Computed values

We ran GGA-PBE on hexagonal MgHfSi (space group P6<sub>3</sub>/mmc) and found that its lowest zone-centre optic mode frequency (negative when imaginary) is 64.42 cm-1.

When tetragonal LaOCl (space group P4/nmm) (+1.5% biaxial strain in the (100) plane) is calculated with GGA-PBE, the lowest zone-centre optic mode frequency (negative when imaginary) is 93.28 cm-1, the mean clamped-ion dielectric constant is 4.248 and the direction-averaged n(0) is 2.061.

When rhombohedral InGa<sub>4</sub>AlP<sub>6</sub> (space group R3) is calculated with MACE-MPA-0 (machine-learned potential), the lowest zone-centre optic mode frequency (negative when imaginary) is 76.85 cm-1.

When Ag6PbO5 (space group I4mm) is calculated with MACE-MPA-0 (machine-learned potential), the lowest zone-centre optic mode frequency (negative when imaginary) is -43.62 cm-1.

When orthorhombic In<sub>2</sub>Ga<sub>3</sub>P<sub>4</sub>As (space group Imm2) is calculated with GFN1-xTB (tight binding), the lowest zone-centre optic mode frequency (negative when imaginary) is 49.22 cm-1.

We ran GGA-PBEsol on cubic PtInSn (space group F-43m) and found that its lowest zone-centre optic mode frequency (negative when imaginary) is 136.1 cm-1.

When orthorhombic InGaP<sub>2</sub> (space group Pmn2<sub>1</sub>) is calculated with GGA-PBE, the lowest zone-centre optic mode frequency (negative when imaginary) is 63.31 cm-1.

We ran MACE-MPA-0 (machine-learned potential) on cubic Co<sub>3</sub>Fe (space group Pm-3m) and found that its lowest zone-centre optic mode frequency (negative when imaginary) is 138.0 cm-1.

We ran GGA-PBEsol on trigonal LiCu<sub>2</sub> (space group P-3m1) and found that its lowest zone-centre optic mode frequency (negative when imaginary) is 87.66 cm-1.

When B2 MgTl (space group Pm-3m) (+1.5% biaxial strain in the (001) plane) is calculated with r²SCAN, the lowest zone-centre optic mode frequency (negative when imaginary) is 142.0 cm-1.

When rhombohedral RbLiClBr (space group R3m) is calculated with SevenNet-l3i5+D3(BJ) (machine-learned potential), the lowest zone-centre optic mode frequency (negative when imaginary) is 72.23 cm-1.

When MgCl2 (space group P42/mnm) (+2% biaxial strain in the (001) plane) is calculated with GGA-PBE, the lowest zone-centre optic mode frequency (negative when imaginary) is 38.45 cm-1, the mean clamped-ion dielectric constant is 2.935, the direction-averaged n(0) is 1.713 and the linear birefringence (e-ray index minus o-ray index) is 0.012. In the lab, unstrained MgCl2 (chloromagnesite) shows a refractive index of 1.675 (at 589 nm, single value).

We ran MACE-MPA-0 (machine-learned potential) on Hf5InN6 (space group C2/m) and found that its lowest zone-centre optic mode frequency (negative when imaginary) is 55.30 cm-1.

We ran PET-OMat-S (machine-learned potential) on hexagonal TaNbMo<sub>2</sub>Co<sub>12</sub> (space group P-6m2) and found that its lowest zone-centre optic mode frequency (negative when imaginary) is 101.4 cm-1.

When hexagonal LaY (space group P-6m2) is calculated with LDA, the lowest zone-centre optic mode frequency (negative when imaginary) is 50.25 cm-1.

We ran GGA-PBE on trigonal K<sub>3</sub>Cl<sub>2</sub>Br (space group P-3m1) and found that its lowest zone-centre optic mode frequency (negative when imaginary) is 79.15 cm-1.

We ran PET-OMat-S (machine-learned potential) on orthorhombic Cs<sub>2</sub>Ge<sub>2</sub>Br<sub>3</sub>I<sub>3</sub> (space group Pmmm) and found that its lowest zone-centre optic mode frequency (negative when imaginary) is -131.8 cm-1.

We ran GGA-PBE on trigonal HgZnS<sub>2</sub> (space group P3m1) and found that its lowest zone-centre optic mode frequency (negative when imaginary) is 38.44 cm-1.

We ran MACE-MPA-0 (machine-learned potential) on Ti2MnFe (space group P4/mmm) and found that its lowest zone-centre optic mode frequency (negative when imaginary) is 166.9 cm-1.

When cubic ErYHgCd (space group F-43m) is calculated with PET-OMat-S (machine-learned potential), the lowest zone-centre optic mode frequency (negative when imaginary) is 56.58 cm-1.

We ran GGA-PBE on tetragonal NbN (space group I4<sub>1</sub>md) and found that its lowest zone-centre optic mode frequency (negative when imaginary) is 216.7 cm-1.

When CdTe (+4.5% shear strain between [110] and [001]) is calculated with GGA-PBEsol, the lowest zone-centre optic mode frequency (negative when imaginary) is 140.5 cm-1.

When SrCaO2 (space group R-3m) is calculated with LDA, the lowest zone-centre optic mode frequency (negative when imaginary) is 151.1 cm-1.

When orthorhombic InBr (space group Cmcm) (+1% uniaxial strain along [100]) is calculated with LDA, the lowest zone-centre optic mode frequency (negative when imaginary) is 23.49 cm-1.